First-principles data

At the r2SCAN+rVV10 level, Ba2MgGa (R3m) shows a net magnetisation M of the isolated layer of 0.51 μB per formula unit, a layer thickness d (between outermost atomic centres) of 4.31 Å, a strain ε of the layer when freed from the bulk of -0.5 %, an interlayer spacing in the crystal of 8.18 Å and a minimum interatomic separation between neighbouring layers of 4.79 Å.
At the r2SCAN with HSE06 band edges level, Li vacancy in Li2O (Fm-3m) (remark: further charges may be stable) shows a free-to-bound emission linewidth at room temperature (electron capture in charge state 0) of 0.74 eV.
At the r2SCAN with HSE06 band edges level, an O vacancy defect in Bi2GeO5 (Cmc2_1) (8b site (0.25, 0.01, 0.72)) (remark: further charges may be stable) shows a ZPL energy for hole capture by the 0 charge state of 2.44 eV, a Franck-Condon shift dFC for capture of a hole by a center of charge 0 of 0.89 eV, a mean energy of the phonons coupled to hole capture by a centre of charge 0 of 37 meV, a lower bound on the Huang–Rhys factor S for hole capture in charge state 0 of 24.2, a classical barrier ΔEb for non-radiative hole capture in the 0 charge state of 0.67 eV and an Eem (radiative h⁺ capture, initial charge 0) of 1.54 eV.
At the r²SCAN level, a pair made of a Ga dopant on an Al site and a Zn dopant on an Al site in wurtzite AlN (P6_3mc) shows a lowest energy found at a separation of 4.37 Å relative to the nearest-neighbor pair (charge state -1) of -0.03 eV.
According to r2SCAN with HSE06 band edges, an O dopant on a N site in YAl7N8 (Cm) (4b site (0.03, 0.27, 0.2), under growth conditions most favorable to the defect) has a defect formation energy of the +1 charge state for EF at the valence band edge of -2.37 eV, a defect formation energy of the -1 charge state for EF at the valence band edge of 5.89 eV and a defect formation energy of the -2 charge state for EF at the valence band edge of 10.82 eV.
According to r²SCAN, Ce2NiGa10(101) surface (I4/mmm) (terminated by Ga over Ga, Ga, Ga and Ce) has a scalar surface stress ½ Tr f (positive if tensile) of 2.0 N/m.
At the r2SCAN+rVV10 level, Zr3IBr7 (P3m1) shows a net magnetic moment μ of 0.18 μB per atom.
At the r²SCAN level, the (100) surface of TbMgCo4 (F-43m) (ending in half a plane of Mg over 2 Co) shows an electron work function of 3.89 eV.
At the r²SCAN level, a neutral Si vacancy defect in Sc2FeSi2 (C2/m) (under Si-rich conditions, 4i site with fractional coordinates 0.36, 0, 0.43) shows a ΔEf of 3.27 eV.
At the r2SCAN with HSE06 band edges level, a B dopant on a Ge site in Al6Ge5 (R-3c) (18e site, x = 0.35, y = 0, z = 0.25, in the growth limit that most favours the defect) shows a defect formation energy E^f for a mid-gap Fermi level of 0.63 eV.
According to r2SCAN with HSE06 band edges, Mg vacancy in MgGa4O7 (C2/c) (remark: further charges may be stable) has a number of unpaired spins in charge state +2 of 0.00, a number of unpaired spins in charge state +1 of 1, a number of unpaired spins in charge state 0 of 2, a number of unpaired spins in charge state -1 of 1 and a number of unpaired spins in charge state -2 of 0.00.
At the r2SCAN+rVV10 with HSE06 band edges level, Sb on P's site in Sr2ZnSbP (P21/m) (in the growth that favours it most) shows a defect formation energy E^f for a mid-gap Fermi level of 0.82 eV.
According to HSE, a random alloy of Gd0.75La1.25Sn2O7 (Fd-3m) has a theoretical band-gap energy of 4.45 eV.
According to r2SCAN+rVV10, electron self-trapping in InAl2As3 (Cc) (remark: no self-trapped carrier was found) has a trapping energy of 0.00 eV.
According to r2SCAN with HSE06 band edges, Li on Ca's site in Ca2Al2Sn2O9 (Pbcn) (remark: further charges may be stable) has a number of unpaired spins in charge state 0 of 1 and a number of unpaired spins in charge state -1 of 0.00.
At the HSE level, an Al dopant on a Zn site in Zn2OS (I-42d) shows a (0/+) donor level above the valence band of 2.53 eV and a (0/+) donor level below the conduction band of 0.03 eV.